DFT results

Within AM05, the (100) face of Ta2Co2Al (P4/mbm) (10.2 Å thick film) is found to have a calculated E_g of 0.00 eV.